DFT results

At the r²SCAN level, Hg$_{3}$O$_{5}$As in No. 14 shows an average Hg Bader charge of 0.94 e, an average As Bader charge of 2.77 e and an average O Bader charge of -1.12 e.

According to r2SCAN+U shifted to the HSE06 gap, VNiMg$_{14}$O$_{16}$ in No. 123 has a long-wavelength index of refraction of 1.74, an ε$_{inf}$ of 3.02, a 589 nm refractive index of 1.76, a long-wavelength Δn of 0.019, a birefringence at 589 nm of 0.022 and an Abbe number of 51.

According to r²SCAN, AgIn(SeO4)2 in R-3 has a pressure coefficient of the band gap dE_g/dP of -15.5 meV/GPa, a computed dE_g/d ln V of 0.62 eV, a computed hydrostatic deformation potential of the lowest direct gap (dE/d ln V) of 0.60 eV and a bulk modulus of 40.1 GPa.

At the r2SCAN+rVV10 level, C$_{15}$H$_{11}$BF$_{2}$N$_{2}$ in No. 15 shows an effective mass of holes at 3° to the a-axis of 5.3 m0 and a m$_{h}$* (3° from c*) of 39 m0.